DFT results

Pt3PdGe2Si2 [#6] by DFT (PBEsol) -> ΔH_f -0.61 eV per atom
titanium nickel phosphide Ti4Ni3P8 [#115] by PET-OMat-S (machine-learned potential) -> ΔH_f -0.81 eV per atom
AuAgAl intermetallic [#160] by PET-OMAD-S (machine-learned potential) -> ΔH_f -0.16 eV per atom
ZrTiI8 [C2] by MACE-MPA-0+D3(BJ) (machine-learned potential) -> ΔH_f -1.19 eV per atom
HfSi4C5 [#119] by DFT (PBEsol) -> ΔH_f -0.12 eV per atom
RbFePBr [#9] by DFT (r2SCAN) (remark: doubtful: it includes the strain energy of another functional's geometry) -> ΔH_f -0.48 eV per atom
rubidium tantalum niobium oxide Rb2TaNbO6 [#225] by rSCAN -> ΔH_f -2.74 eV per atom
Ti2SSe2Te [#156] by rVV10 -> ΔH_f -0.95 eV per atom
Tm7Co5In6Si3 [P-6] by DFT (PBE) -> ΔH_f -0.51 eV per atom
Mg6LuSc intermetallic [#187] by DFT (PBE) (remark: doubtful: it includes the strain energy of another functional's geometry) -> ΔH_f -0.03 eV per atom
indium sodium oxide InNa3O2 [#47] by DFT (LDA) -> ΔH_f -1.21 eV per atom
PtCu2 intermetallic [#164] by AM05 -> ΔH_f -0.08 eV per atom